Calculated properties

rev-vdW-DF2 predicts that an adlayer of atomic Cl on Al-terminated RuAl(100) (1.07 nm² cell) (remark: the surface itself rearranges; at best metastable in rev-vdW-DF2) has a Φ at 12.1 adsorbates per nm² of 6.04 eV and a Δq_Bader per adsorbate (mean, negative for electron gain) at 12.1 nm⁻² of -0.78 e.
r2SCAN+rVV10 predicts that a freestanding Hf₀.₅Zr₀.₅O₂ membrane with (111) faces and 3 cation layers, derived from the polar oIII polymorph (Pca2_1) (spontaneous polarization along c, Hf/Zr/Hf/Zr plane sequence, 1 OH⁻/45 Å² added to the + face, 1 H⁺/45 Å² to the − face) (remark: not checked against measurements) has an avg. bond length (cation layer no. 1 from the +P surface) of 2.141 Å, an avg. bond length (cation layer no. 2 from the +P surface) of 2.139 Å and an avg. bond length (cation layer no. 3 from the +P surface) of 2.120 Å.
RPBE//rev-vdW-DF2 gives the reaction Ir(MeCp)* → Ir* + (MeCp)* on Ir(211) (remark: this method puts whole depositions too far uphill) a ΔEr (each adsorbed species calculated separately) of 0.18 eV.
r2SCAN+rVV10//rev-vdW-DF2 gives the elementary step Ta(CH₃O)₂(NH)(ad) → Ta(CH₃O)(NH)(ad) + CH₃O(ad) on ε-TaN(101̄1) terminated by N atoms (remark: this method puts whole depositions too far uphill) a ΔEr (each adsorbed species calculated separately) of 0.17 eV.
HSE06 predicts that TiAs (P63/mmc) (r2SCAN structure) has a resistivity–mean free path product for transport along a, constant-λ approximation of 23.0 ×10⁻¹⁶ Ω m², a c-axis ρ₀λ figure of merit in the constant-mean-free-path approximation of 33.1 ×10⁻¹⁶ Ω m² and a resistivity-mean free path product ρλ in the constant-λ approximation (from the orientationally averaged conductivity) of 25.6 ×10⁻¹⁶ Ω m².
optB88-vdW//r2SCAN+rVV10 predicts that the reaction O-H* + MoF6 → O-MoF5* + HF on Cu₂O(100) with 5.6 bridging OH per 100 Å² (model for the native oxide on copper) (slab cell with a surface area of 1.43 nm²) (remark: r2SCAN+rVV10 missed its lab check on barriers; a spin crossing wasn't calculated; a structure isn't fully relaxed; an electron probably moves on adsorption; the adsorbed molecule is an ion) has a surface reaction barrier starting from the adsorbed state of 0.69 eV.
rev-vdW-DF2 predicts that the elementary step CH₃Cl* → CH₃* + Cl* at the Co/Si-terminated (110) surface of CoSi₂ (remark: not checked against measurements) has a ΔEr (each adsorbed species calculated separately) of -1.23 eV.
scalar-relativistic ωB97M-V gives a homonuclear pair of neutral rubidium atoms in isolation (zero of energy at infinitely separated atoms, lowest electronic state obtained) (remark: not checked against measurements) an interatomic potential at 1.3 Å of 72.60 eV, an interatomic potential at 1.4 Å of 52.08 eV, an interatomic potential at 1.5 Å of 37.70 eV, an interatomic potential at 1.6 Å of 27.44 eV, an interatomic potential at 1.8 Å of 14.60 eV and an interatomic potential at 2 Å of 7.738 eV.
rev-vdW-DF2//r2SCAN+rVV10 predicts that the reaction [C5H6O2]H* + RuCpEt(CO)2 → [C5H6O2]Ru(C5H5)(CO)2* + C2H6 (RuCpEt(CO)2 = dicarbonyl(cyclopentadienyl)(ethyl)ruthenium) at a full inhibitor layer of acetylacetone (enol) (bound by Hacac → C5H7O2* + ½ H2; 2.5 per nm²) on Ru(0001) (clean surface) (slab cell with a surface area of 1.57 nm²) (remark: not checked against measurements) has an apparent activation energy relative to the separated reactants of 1.40 eV, a surface reaction barrier starting from the adsorbed state of 2.09 eV and an E(adsorbed products) − E(separated reactants) of 0.08 eV.
scalar-relativistic PBE0 predicts that an isolated pair of neutral P and Tc atoms (lowest electronic state found, relative to the separate atoms) (remark: not checked against measurements) has an interatomic potential at 1.8 Å of -1.850 eV and an interatomic potential at 2 Å of -3.070 eV.
LDA predicts that perovskite-phase CaTiO₃ with La occupying 4 of the Ca sites and Al occupying 4 of the Ti sites in 8 formula units (single-domain crystal at 0 K modeled by one zero-stress SQS, strain held fixed, space group P1, pseudocubic lattice constants a ≤ b ≤ c) (remark: the same calculation in r2SCAN+rVV10 missed its lab check; the perovskite cell's tilts and polarity may come from its cation order; r2SCAN+rVV10 overestimates undoped CaTiO3's permittivity) has an effective k value along c over ±1 MV/cm of 43.9, a field-induced polarization at 1 MV/cm along c (stiffer field polarity) of 3.69 μC cm⁻², a U_stored (1 MV/cm, E ∥ c, stiffer polarity) of 1.83 J/cm³, a polarization change ΔP from 0 to 1 MV/cm along the softer of the ±c directions of 3.90 μC cm⁻² and an ESD at 1 MV/cm (along c, softer polarity) of 1.97 J/cm³.
ωB97M-V//ωB97X-D3(BJ) gives gaseous Ge(CF3)⁻ (triplet, anion of: (trifluoromethyl)germanium) (remark: the singlet is spin-contaminated, so the true gap is probably about twice this) an electronic energy of the singlet state with respect to the triplet state of 0.23 eV.